Computed values

Ba2LaMg (P4mm); DFT (r2SCAN); interband ε2 (0.5 eV) 49; interband ε2 (0.75 eV) 45; interband ε2 (1 eV) 33; interband ε2 (1.25 eV) 23; interband ε2 (1.5 eV) 20; interband ε2 (2 eV) 12